Calculated properties

DFT-r2SCAN predicts that BHf3N (space group R3m) has a resistivity ρ at 300 K of 53 uOhm cm.
DFT-PBEsol gives GePRu2Sr (space group I4mm) a resistivity ρ at 300 K of 20 uOhm cm.
DFT-PBEsol predicts that In3Ni2 (space group P-3m1) has a resistivity ρ at 300 K of 7 uOhm cm.
DFT-PBEsol predicts that CSbTi6 (space group R-3) (remark: doubtful) has a resistivity ρ at 300 K of 73 uOhm cm.
DFT-PBEsol gives Nb2Pd (space group P4/nmm) a resistivity ρ at 300 K of 21 uOhm cm.
DFT-r2SCAN gives AlB4Mg (space group P6/mmm) (periodic 2/2 multilayer) (remark: doubtful) a resistivity ρ at 300 K of 4 uOhm cm.
DFT-r2SCAN predicts that CuNiY2 (space group Amm2) has a resistivity ρ at 300 K of 24 uOhm cm.
DFT-PBEsol gives GaZr3 (space group Pm-3n) (constrained to the Ti3Ga lattice) a resistivity ρ at 300 K of 46 uOhm cm.
DFT-PBEsol predicts that Ti (space group P6/mmm) has a resistivity ρ at 300 K of 50 uOhm cm. Measurements on Ti (P63/mmc) find a resistivity of 43.5 μΩ cm (298 K, electrical conductivity).
DFT-PBEsol predicts that BaCu3 (space group R-3m) (constrained to the BaPt3 lattice) has a resistivity ρ at 300 K of 23 uOhm cm.
DFT-PBEsol predicts that Zr3WN4 (space group Pmm2) has a resistivity ρ at 300 K of 34 uOhm cm.
DFT-PBEsol predicts that AlLaPt2 (space group R-3m) has a resistivity ρ at 300 K of 15 uOhm cm.
DFT-r2SCAN gives Al5Ta (space group Cm) a resistivity ρ at 300 K of 12 uOhm cm.
DFT-r2SCAN predicts that MoPdTiZr (space group F-43m) (constrained to the ZrTiMoCu lattice) has a resistivity ρ at 300 K of 11 uOhm cm.
DFT-r2SCAN predicts that Ba2SrCaAu (space group P4/mmm) has a resistivity ρ at 300 K of 40 uOhm cm.
DFT-PBEsol gives AgAl5 (space group Pmmm) a resistivity ρ at 300 K of 6 uOhm cm.
DFT-r2SCAN gives BaCaPd2Al4 (space group Amm2) a resistivity ρ at 300 K of 25 uOhm cm.
DFT-r2SCAN predicts that IrMo2Ni (space group Pmmm) has a resistivity ρ at 300 K of 18 uOhm cm.
DFT-PBEsol predicts that Cu2W (space group P6/mmm) has a resistivity ρ at 300 K of 26 uOhm cm.
DFT-PBEsol gives Si4TaTi3 (space group Pm) a resistivity ρ at 300 K of 30 uOhm cm.
DFT-PBEsol gives Ta5Ru (space group Cmmm) a resistivity ρ at 300 K of 12 uOhm cm.
DFT-PBEsol gives CaCu2ScTa (space group I-4m2) a resistivity ρ at 300 K of 156 uOhm cm.
DFT-PBEsol predicts that PSe2Y3 (space group P-3m1) has a resistivity ρ at 300 K of 22 uOhm cm.
DFT-PBEsol gives Cu2Mo (space group P6/mmm) a resistivity ρ at 300 K of 23 uOhm cm.